We ran r²SCAN+D3(BJ)+SOC on Sc3In3Ga2N8 [P2/m] (+2.4% biaxial strain in the (010) plane) and found that its volume per atom is 11.7 Å^3/atom.
We ran PBEsol on Ru2NiAl3 [P-3m1] and found that its DOS near EF (about ±0.2 eV) is 0.234 states/eV per atom.
When Sr3CaN4H2 [P1, No. 1] is calculated with r²SCAN+SOC, the DOS near EF (about ±0.4 eV) is 0.368 states/eV per atom.
When intermetallic Ti2Ru [I4/mmm, No. 139] is calculated with SCAN, the formation energy from the elements is -0.60 eV/atom.
When Sn2MgO2Cl2 [C2/m, No. 12] is calculated with r2SCAN (remark: doubtful: it includes the strain energy of another functional's geometry), the formation energy from the elements is -1.75 eV/atom.
When K2PI5 [I4mm, No. 107] is calculated with LDA, the calculated direct band gap is 1.670 eV.
When In3Ga2As2P3 [R3m, No. 160] is calculated with SevenNet-0 (machine-learned potential) (remark: without LO-TO splitting), the highest-frequency Γ mode without LO–TO splitting is 323 cm⁻¹.
When Sc2CuPd [Fm-3m] is calculated with PBEsol, the lowest optical-branch frequency at the BZ center (negative for an imaginary mode) is 78.38 cm⁻¹, the λep is 0.419 and the electron mean free path (EMFP) at 300 K is 5.114 nm.
We ran r2SCAN on scandium aluminum gallium nitride (Sc6AlGaN2) [Fm-3m, No. 225] and found that its volume per atom is 16.9 Å^3/atom.
We ran HSE12 on gold arsenide (Au2As) [Fm-3m, No. 225] and found that its DOS near EF (about ±0.2 eV) is 0.269 states/eV per atom and its Fermi-surface average of vF is 10.78 10⁵ m/s.
We ran PET-MAD-S 1.6+D3(BJ) (machine-learned potential) on AgCuGa2Te3S [Cm, No. 8] (+3% biaxial strain in the (001) plane, other dimensions held) (remark: without LO-TO splitting) and found that its highest-frequency Γ mode without LO–TO splitting is 281 cm⁻¹.
When titanium gallium nitride (Ti2GaN) [R3m, No. 160] (on the lattice of Ti2AlN) is calculated with HSE06, the DOS near EF (about ±0.2 eV) is 0.322 states/eV per atom and the Fermi-surface average of vF is 4.633 10⁵ m/s.